Computed values

Zr-Rh-Cu compound Zr$_4$RhCu (space group I422); DFT-r2SCAN; imaginary part of the interband dielectric function at 3 eV 15; imaginary part of the interband dielectric function at 5 eV 9.1
cobalt germanide (CoGe) (space group P6/mmm); DFT-r2SCAN; imaginary part of the interband dielectric function at 0.5 eV 13; imaginary part of the interband dielectric function at 0.75 eV 14; imaginary part of the interband dielectric function at 1 eV 14; imaginary part of the interband dielectric function at 1.25 eV 17; imaginary part of the interband dielectric function at 1.5 eV 26; imaginary part of the interband dielectric function at 2 eV 15
YAgPd6O8 (space group Pm-3); DFT-r2SCAN; imaginary part of the interband dielectric function at 0.5 eV 13; imaginary part of the interband dielectric function at 0.75 eV 6.9; imaginary part of the interband dielectric function at 1 eV 8.1; imaginary part of the interband dielectric function at 1.25 eV 13; imaginary part of the interband dielectric function at 1.5 eV 13; imaginary part of the interband dielectric function at 2 eV 10
indium tungsten oxide (InW$_3$O$_9$) (space group P6mm); r2SCAN+U; imaginary part of the interband dielectric function at 0.5 eV 2.2; imaginary part of the interband dielectric function at 0.75 eV 0.65; imaginary part of the interband dielectric function at 1 eV 0.31; imaginary part of the interband dielectric function at 1.25 eV 0.16; imaginary part of the interband dielectric function at 1.5 eV 0.09; imaginary part of the interband dielectric function at 2 eV 0.03
MgRuSi2 (space group Cmcm); DFT-r2SCAN; imaginary part of the interband dielectric function at 0.5 eV 23; imaginary part of the interband dielectric function at 0.75 eV 46; imaginary part of the interband dielectric function at 1 eV 28; imaginary part of the interband dielectric function at 1.25 eV 14; imaginary part of the interband dielectric function at 1.5 eV 12; imaginary part of the interband dielectric function at 2 eV 14
Sr-La-Ni compound SrLa$_3$Ni (space group Pm-3m); DFT-r2SCAN; imaginary part of the interband dielectric function at 0.5 eV 47; imaginary part of the interband dielectric function at 0.75 eV 38; imaginary part of the interband dielectric function at 1 eV 37; imaginary part of the interband dielectric function at 1.25 eV 26; imaginary part of the interband dielectric function at 1.5 eV 19; imaginary part of the interband dielectric function at 2 eV 13
Ti-Ni-Pt-Ga compound TiNiPtGa (space group I-4m2); DFT-r2SCAN; imaginary part of the interband dielectric function at 0.5 eV 28; imaginary part of the interband dielectric function at 0.75 eV 36; imaginary part of the interband dielectric function at 1 eV 37; imaginary part of the interband dielectric function at 1.25 eV 33; imaginary part of the interband dielectric function at 1.5 eV 35; imaginary part of the interband dielectric function at 2 eV 26
Mg-Ag-Au compound MgAg$_4$Au$_4$ (space group I4/mmm); DFT-r2SCAN; imaginary part of the interband dielectric function at 3 eV 5.5; imaginary part of the interband dielectric function at 5 eV 4.0